Computed values

Compound & Symmetry & Case & Theory & Remark & Result \\
\hline
ZB indium phosphide & - & bands: hse06, direction: fastest, kelvin: 300, field: 100, length: 50, mass: 0.067 & ensemble Monte Carlo (on r2SCAN's valleys corrected by HSE06, with an input set by hand) & with an input chosen by hand & peak electron drift velocity 2.76 10⁷ cm/s; applied field needed to bring electrons to 90% of their highest drift velocity 7.1 kV/cm; electric field at peak electron drift velocity 9.7 kV/cm; electron drift velocity reduction from E$_{peak}$ to 2E_peak 43 %; v$_{drift}$ (electrons, F = 100 kV/cm) 0.94 10⁷ cm/s; mean electron energy ⟨E⟩ (F = 100 kV/cm) 0.891 eV \\
KTlRe$_{2}$O$_{8}$ & Pmn2$_{1}$, orthorhombic & (011) facet & r²SCAN & - & surface formation energy 0.16 J/m² \\